{"formula": "Ni(OH)₂", "sg": "#92", "xc": "r2SCAN meta-GGA", "formation energy [eV per atom]": -1.08, "observed": "Ni(OH)2 (C6 type, P-3m1): formation enthalpy -128.6 kcal/mol (298 K)"}
{"formula": "La₃MgO₄N", "sg": "#123", "xc": "HSE06 hybrid DFT", "formation energy [eV per atom]": -2.80}